DFT results

Calculations on W transport along the coincidence interface of Ru(0001) with TiN(111), N-terminated (near-coincidence 16:13 cell, rotated through 13.9°, TiN layer under 0.3% and 0.3% in-plane strain) with GGA-PBEsol (remark: the same calculation in r2SCAN missed its lab check; an idealized interface) yield an activation energy for migration of the W–vacancy pair on Ru sites along [2-1-10] of 2.93 eV and an activation energy for migration of the W–vacancy pair on Ru sites along [01-10] of 2.93 eV.
With r²SCAN, we obtain for W diffusion along the coincidence interface of Ru(0001) with Ta-terminated WC-type TaN(0001) (matched at 16:13 surface cells, rotated by 13.9°, TaN strained by 2.2% and 2.2%) (remark: this method missed its lab check; an idealized interface; metastable, as the host can rebuild around the defect) an activation energy for migration of the W–vacancy pair on Ru sites along [2-1-10] of 2.82 eV and an activation energy for migration of the W–vacancy pair on Ru sites along [01-10] of 2.82 eV.